DFT results

optB88-vdW//rev-vdW-DF2 gives *CHCO → *CHC + *O over Mo(321) (remark: the same calculation in rev-vdW-DF2 missed its lab check) a forward activation barrier from the adsorbed reactant of 0.35 eV.
RPBE//rev-vdW-DF2 predicts that the reaction CCHCHCHC* → CCHCHCC* + H* on Al/Ni-terminated NiAl(110) precovered with 8.5 O per nm² (0.94 nm² cell) (remark: the layer rearranges into a higher form than its reference, and a lower one may exist; the surface itself rearranges) has a forward activation barrier from the adsorbed reactant of 2.79 eV and a reverse activation energy relative to the separately adsorbed products of 1.20 eV.
rev-vdW-DF2 predicts that the surface reaction CH3N(CH3)CH2C(CH3)O* → CH3N(CH3)CH2C(CH2)O* + H* on the Ni-terminated δ-Ni2Si(100) surface (axes b < a < c) (remark: this method missed its lab check) has a forward activation barrier from the adsorbed reactant of 0.42 eV and an energy of the activated complex relative to the reactant in the gas phase of -1.60 eV.
r2SCAN+rVV10//rev-vdW-DF2 gives the elementary step SiBrCl* + * → SiBr* + Cl* on NbSi2(10-12) with Si termination (remark: the same calculation in rev-vdW-DF2 missed its lab check) a forward activation barrier from the adsorbed reactant of 0.30 eV.
RPBE//rev-vdW-DF2 predicts that SiHF3* → SiHF2* + F* on Co/Si-terminated CoSi(100) has a forward activation barrier from the adsorbed reactant of 0.76 eV and an energy of the activated complex relative to the reactant in the gas phase of 0.16 eV.
r2SCAN+rVV10//rev-vdW-DF2 gives the reaction CH3OH* → CH3* + OH* on Ru(0001) precovered with 1.3 (EtCp) per nm² (surface cell area 1.59 nm²) (remark: the same calculation in rev-vdW-DF2 missed its lab check on clean surfaces' barriers; only an estimate, as no saddle converged) a forward activation barrier from the adsorbed reactant of 1.39 eV, a reverse activation energy relative to the separately adsorbed products of 2.40 eV and an energy of the activated complex relative to the reactant in the gas phase of 0.59 eV.
rev-vdW-DF2 gives the reaction CH3CH2CH* → CH3CH2C* + H* on Ni/Si-terminated NiSi(010) (axes b < a < c) (remark: this method missed its lab check) a forward activation barrier from the adsorbed reactant of 0.84 eV.
optB88-vdW//rev-vdW-DF2 predicts that the surface reaction CH2C_ads → CH2_ads + C_ads over Ir(211) (remark: the same calculation in rev-vdW-DF2 missed its lab check) has a forward activation barrier from the adsorbed reactant of 1.62 eV.
RPBE//rev-vdW-DF2 predicts that the formation of Al(N(CH3)2)Cl* and Cl* from Al(N(CH3)2)Cl2* on the Al3Ti(110) surface terminated by aluminum has a forward activation barrier from the adsorbed reactant of 0.22 eV and an energy of the activated complex relative to the reactant in the gas phase of -1.07 eV.
optB88-vdW//rev-vdW-DF2 gives bond scission in MoO(HCl)(NH2)Cl2* to give MoO(NH2)Cl2* and HCl* on a β-Mo2N(001) slab terminated by Mo and N atoms (remark: the same calculation in rev-vdW-DF2 missed its lab check; the saddle is mainly another motion than the bond's breaking) a forward activation barrier from the adsorbed reactant of 0.69 eV.
RPBE//rev-vdW-DF2 gives the reaction Ta(NH3)I* → Ta(NH3)* + I* on N-terminated ε-TaN(10-11) a forward activation barrier from the adsorbed reactant of 0.35 eV.
RPBE//rev-vdW-DF2 gives the surface reaction cyclo[CH2CH2CH2CHCH](ads) → cyclo[CH2CH2CHCHCH](ads) + H(ads) on ScSi(010) with Sc/Si termination (cell with c < a < b) (remark: the program warned about an electronic state) a forward activation barrier from the adsorbed reactant of 0.78 eV and an energy of the activated complex relative to the reactant in the gas phase of 0.84 eV.
optB88-vdW//rev-vdW-DF2 predicts that PO* → O* + P* on Al/Sc-terminated Al3Sc(111) (remark: the same calculation in rev-vdW-DF2 missed its lab check; the saddle has no imaginary mode on a rigid slab) has a forward activation barrier from the adsorbed reactant of 0.24 eV.
r2SCAN+rVV10//rev-vdW-DF2 gives the reaction AlH3(N(CH3)3)* → AlH3* + N(CH3)3* on Al-terminated θ-CuAl2(001) precovered with 2.2 acac per nm² (1.83 nm² cell, acac: acetylacetonate) (remark: the same calculation in rev-vdW-DF2 missed its lab check on clean surfaces' barriers; the surface itself rearranges; the layer rearranges into a higher form than its reference, and a lower one may exist; the layer has a lower arrangement that the search missed; only an estimate, as no saddle converged) a forward activation barrier from the adsorbed reactant of 1.22 eV.
r2SCAN+rVV10//rev-vdW-DF2 gives the elementary step HCO* + * → CO* + H* on CoSi2(111) with Si termination (remark: the same calculation in rev-vdW-DF2 missed its lab check) a forward activation barrier from the adsorbed reactant of 1.12 eV.
r2SCAN+rVV10//rev-vdW-DF2 gives the reaction CH2CCH2* → CH2CCH* + H* on Cu(111) (remark: the same calculation in rev-vdW-DF2 missed its lab check) a forward activation barrier from the adsorbed reactant of 1.02 eV and an energy of the activated complex relative to the reactant in the gas phase of 0.02 eV.
r2SCAN+rVV10//rev-vdW-DF2 predicts that CH3I(ads) → CH3(ads) + I(ads) on Si-terminated IrSi(011) (axes b < a < c) (remark: the same calculation in rev-vdW-DF2 missed its lab check) has a forward activation barrier from the adsorbed reactant of 0.46 eV and an energy of the activated complex relative to the reactant in the gas phase of -0.25 eV.
rev-vdW-DF2 gives *CH3NC(CH3)NC → *CH2NC(CH3)NC + *H over Ni(111) (remark: this method missed its lab check) a forward activation barrier from the adsorbed reactant of 0.78 eV.
optB88-vdW//rev-vdW-DF2 predicts that SiH3I* → SiH2I* + H* on the Si-terminated tetragonal WSi2(112) surface (remark: the same calculation in rev-vdW-DF2 missed its lab check; DFT didn't follow the whole path) has a forward activation barrier from the adsorbed reactant of 0.33 eV and an energy of the activated complex relative to the reactant in the gas phase of -0.22 eV.
optB88-vdW//rev-vdW-DF2 gives the reaction Ti(NH3)F* → Ti(NH3)* + F* on N/Ti-terminated TiN(100) (remark: the same calculation in rev-vdW-DF2 missed its lab check; the top lies below the separated reactants or products) a forward activation barrier from the adsorbed reactant of 0.78 eV.
r2SCAN+rVV10//rev-vdW-DF2 gives the reaction Ru(dmbd)(CO)2* → Ru(CO)2* + dmbd* on Al-terminated RuAl(100) (dmbd: 2,3-dimethylbutadiene) (remark: the same calculation in rev-vdW-DF2 missed its lab check; the saddle is mainly another motion than the bond's breaking) a forward activation barrier from the adsorbed reactant of 0.94 eV.
RPBE//rev-vdW-DF2 predicts that the reaction AlH2(hfac)* → AlH(hfac)* + H* on Rh(111) (hfac: hexafluoroacetylacetonate) (remark: the barrier may be too low, as DFT didn't follow the whole path) has a forward activation barrier from the adsorbed reactant of 0.06 eV and an energy of the activated complex relative to the reactant in the gas phase of -0.72 eV.
rev-vdW-DF2 gives the dissociation of TiI4* into TiI3* and I* on the Si-terminated C54 TiSi2(111) surface precovered with 17.6 Ti atoms/nm² (surface cell area 1.36 nm²) (remark: this method missed its lab check on clean surfaces' barriers; an adsorbed state may be short-lived; it may split as it lands) a forward activation barrier from the adsorbed reactant of 0.16 eV.
rev-vdW-DF2 predicts that decomposition of adsorbed Al(CH3)2ClF to adsorbed Al(CH3)ClF and adsorbed CH3 on Al/Rh-terminated RhAl(110) (remark: this method missed its lab check; an earlier saddle may be higher) has a forward activation barrier from the adsorbed reactant of 0.17 eV.
RPBE//rev-vdW-DF2 gives the reaction Ru(PF3)* → Ru* + PF3* on Ru/Si-terminated CsCl-type RuSi(110) (remark: the saddle has no imaginary mode on a rigid slab; the surface itself rearranges; an earlier saddle may be higher) a forward activation barrier from the adsorbed reactant of 1.32 eV.
optB88-vdW//rev-vdW-DF2 gives SiH2N(CH3)2* → N(CH3)2* + SiH2* on Si-terminated RhSi(011) (MnP-type, b < a < c) (remark: the same calculation in rev-vdW-DF2 missed its lab check) a forward activation barrier from the adsorbed reactant of 0.55 eV.
RPBE//rev-vdW-DF2 gives the reaction Co(Me-amd)2* → Co(Me-amd)* + Me-amd* on Al/Co-terminated CoAl(110) (Me-amd: N,N'-dimethylacetamidinate) (remark: DFT didn't follow the whole path) a forward activation barrier from the adsorbed reactant of 0.21 eV and an energy of the activated complex relative to the reactant in the gas phase of -0.50 eV.
rev-vdW-DF2 predicts that MoCl2* → MoCl* + Cl* on the Si-terminated tetragonal MoSi2(112) surface (remark: this method missed its lab check) has a forward activation barrier from the adsorbed reactant of 0.70 eV.
RPBE//rev-vdW-DF2 predicts that the reaction CH2NH2* → CHNH2* + H* on Si-terminated ZrSi2(021) (axes c < a < b) has a forward activation barrier from the adsorbed reactant of 1.36 eV.
RPBE//rev-vdW-DF2 gives the reaction SiH3F* → SiH2F* + H* on Si-terminated TaSi2(10-12) a forward activation barrier from the adsorbed reactant of 0.08 eV and an energy of the activated complex relative to the reactant in the gas phase of -0.25 eV.